Computed values

| Crystal | Symmetry | Theory | Remark | Energy of formation [eV per atom] |
|---|---|---|---|---|
| Zr2SSe3 | C2/m | PET-OMat-S (machine-learned potential) | doubtful: it includes the strain energy of another functional's geometry | -1.40 |
| Li2PtIn | F-43m, cubic | DFT-LDA | - | -0.59 |
| Zr2PdBi3 | P-4m2, tetragonal | optB88-vdW | - | -0.34 |
| Mg2KGaS4 | I-42m | PET-MAD-S 1.6 (machine-learned potential) | - | -1.39 |
| CsAgSe | P6_3/mmc, hexagonal | PET-MAD-S 1.6 (machine-learned potential) | - | -0.83 |
| SrYCd4 | I-4m2 | DFT-LDA | - | -0.21 |
| BaRhO6I | P312, trigonal | DFT-LDA | doubtful: it includes the strain energy of another functional's geometry | -1.60 |
| Hf2ZrTaSe2Te6 | P1, triclinic | optB88-vdW | - | -0.86 |
| C15 ZrNi2 | - | vdW-DF-cx | - | -0.43 |
| Ru2IrCuAl2 | F222, orthorhombic | GGA-PBEsol | - | -0.08 |
| La3LuN2Se2F2 | Cm, monoclinic | r2SCAN+SOC | - | -2.63 |
| Na2PbSnCl6 | R3, rhombohedral | PET-MAD-S 1.6 (machine-learned potential) | - | -1.59 |
| YCu2Si2 | I4/mmm, tetragonal | GGA-PBEsol | - | -0.67 |
| NaBeAs | P-6m2, hexagonal | r²SCAN | - | -0.52 |
| Cu2CdSiSe2Te2 | C2, monoclinic | r²SCAN | - | -0.34 |
| Ti6PdCu | Pm-3, cubic | GGA-PBEsol | - | -0.23 |
| BaZnIn3 | I4mm, tetragonal | r2SCAN+SOC | - | -0.48 |
| NaIrS2 | P6_3/mmc, hexagonal | r²SCAN | - | -0.83 |
| AuAlSnS4 | I-4 | HSE | - | -0.58 |
| Ba2Zn | I4/mcm | PET-MAD-S 1.6 (machine-learned potential) | - | -0.10 |
| AlB3As4 | Cm | r²SCAN | - | -0.06 |
| SnGe3O8 | Immm | GAM | doubtful: it includes the strain energy of another functional's geometry | -1.41 |
| YCo2Sn | Fm-3m, cubic | GGA-PBEsol | - | -0.28 |
| PdPtSe2 | Pmmm | GGA-PBEsol | - | -0.27 |